[DD-PBE0 on HSE06 geometries] Si, substitutional arsenic impurity paired with a substitutional platinum impurity, charge 0, spin 1/2, about Cs symmetry, nucleus: Si with 4 Si at 2.35 to 2.36 Å, 5.95 Å from the atom with the most spin, mean of 2 alike: integrated spin magnetization in the atom's Voronoi volume = 0.035 electrons
[HSE06] monoclinic HfO2, lanthanum-on-hafnium substitution paired with the oxygen vacancy, charge +2, spin 1/2, on the O site with 3 Hf at a mean 2.08 Å, about C1 symmetry, nucleus: La with 8 O at 2.22 to 3.26 Å, part of the defect, 3.26 Å from the atom with the most spin: integrated spin magnetization in the atom's Voronoi volume = -0.004 electrons, d-orbital spin population in the atom's PAW sphere = -0.002 electrons, f-electron spin density integrated over the atomic PAW sphere = -0.001 electrons
[DD-PBE0 on HSE06 geometries] 4H-SiC, silicon-on-carbon antisite, 4H polytype, charge +1, spin 1/2, on the quasi-cubic site of C, about C1 symmetry, nucleus: Si with 4 C at 1.88 to 1.90 Å, 4.78 Å from the atom with the most spin: integrated spin magnetization in the atom's Voronoi volume = 0.014 electrons